Simulation summary

We ran HSE06 hybrid DFT on O1 Pt2 S5 Si2 (space group Cm) and found that its mean electron mass is 0.51 m_e.
We ran rVV10 on Mo3 Te8 W1 (space group Imm2) (remark: doubtful) and found that its mean electron mass is 0.53 m_e.
We ran LDA (VWN) on Au1 O1 Se1 Y1 (space group Cmme) and found that its mean electron mass is 0.79 m_e.
When F6 Ga1 Na1 Sn1 (space group P3) is calculated with rVV10 (remark: doubtful), the mean electron mass is 0.79 m_e.
When Fr2 S1 Se2 (space group Cmc21) is calculated with DFT (PBEsol), the mean electron mass is 0.55 m_e.
We ran MVS on Cu1 Ga1 Hg2 S2 Se2 (space group P1) and found that its mean electron mass is 0.11 m_e.
When Au1 Ir1 S2 (space group R-3m) is calculated with MGGAC, the mean electron mass is 0.44 m_e.
We ran r2SCAN+rVV10 on S1 Se3 Sn2 (space group C2) (remark: doubtful: it relaxed to a cell whose proportions differ from the given one's by over 8%) and found that its mean electron mass is 0.23 m_e.
We ran AK13 on Al2 As1 Sb1 (space group Pmn21) and found that its mean electron mass is 0.28 m_e.
When AgBSe2 (space group C2/c) is calculated with DFT (PBEsol) (remark: doubtful), the mean electron mass is 0.45 m_e.
When Be2 S1 Se3 Sn2 (space group P3m1) is calculated with r2SCAN meta-GGA (remark: doubtful: the gap is so narrow that the bands may be inverted), the mean electron mass is 1.18 m_e.
When MgHg4S5 (space group I-4m2) is calculated with r2SCAN+D3(BJ), the mean electron mass is 0.07 m_e.
When Al2NP (space group Pmn21) is calculated with TPSS, the mean electron mass is 0.24 m_e.
We ran DFT (PBEsol) on Y2ScInN4 (space group Pmmm) and found that its mean electron mass is 0.21 m_e.
When Ca1 Cl1 S1 Tl1 (space group R3m) is calculated with optPBE-vdW, the mean electron mass is 1.25 m_e.
We ran DFT-LDA on B1 Ga1 In1 Sb3 (space group Cc) and found that its mean electron mass is 0.24 m_e.